Computed values

r2SCAN predicts that BaCaZnIn (F-43m) has an E_form of -0.3 eV per atom.
HSE06 gives the V_Au× defect (site 4 of 5) in Au5Ag2In6Sb2 (P1) (30-atom supercell, elemental reference states) (remark: doubtful: it includes the strain energy of another functional's geometry) an E_f of 0.7 eV.
r2SCAN gives the V_O× defect (site 3 of 4) in monazite-type CaSO4 (24-atom supercell, elemental reference states) an E_f of 3.0 eV.
PBEsol predicts that As substituting for S (site 2 of 2) in a sheet of Mo2S2SeTe (8.33% As) (remark: doubtful) has a work function of 5.0 eV.